Computed values

r2SCAN+rVV10 run on charge-compensated Pb-doped Hf₀.₅Zr₀.₅O₂, space group Pbcn (No. 60), 3.12% cation-site doping, 1.56% of O sites vacant, fully relaxed Zr₁₆Hf₁₅PbO₆₃ supercell, one special quasi-random structure finished: Bader charge of Pb (average) = 1.37 e, Bader charge of Hf (average) = 2.73 e, Bader charge of Zr (average) = 2.70 e, Bader charge of O (average) = -1.36 e
r2SCAN+rVV10 run on antipolar Pbca phase of ZrO₂ with Pb substituted on 9.38% of the cation sites and 4.69% of the O sites vacant for charge compensation, fully relaxed Zr₂₉Pb₃O₆₁ supercell, one special quasi-random structure finished: Bader charge of Pb (average) = 1.36 e, Bader charge of Zr (average) = 2.67 e, Bader charge of O (average) = -1.34 e
r2SCAN+rVV10 run on tetragonal (P42/nmc) ZrO2 with Pb on 6.25% of the cation sites and compensating vacancies on 3.12% of the O sites, stress-free, one quasi-random Zr30Pb2O62 cell finished: Bader charge of Pb (average) = 1.40 e, Bader charge of Zr (average) = 2.69 e, Bader charge of O (average) = -1.35 e
r2SCAN+rVV10 run on P21/c HfO₂ with 3.12% of the cations replaced by Pb, charge-balanced by O vacancies at 1.56% site concentration, fully relaxed Hf₃₁PbO₆₃ supercell, one special quasi-random structure finished: Bader charge of Pb (average) = 1.37 e, Bader charge of Hf (average) = 2.72 e, Bader charge of O (average) = -1.36 e